Computed values

platinum gold fluoride PtAuF6 (C2/c)
functional: HSE
calculated band gap E_g: 2.00 eV